DFT results

| Compound | Space group | Method | Remark | Energy of mixing ΔE_mix (reference states: Ga4AsSb3 and Al4AsSb3, both in space group Pmm2) [meV atom⁻¹] |
|---|---|---|---|---|
| Al3GaAsSb3 | Pmm2, #25 | HSE12 | doubtful: it includes the strain energy of another functional's geometry | 9.835 |
| Al2Ga2AsSb3 | Pmm2, #25 | optB88-vdW | - | 4.888 |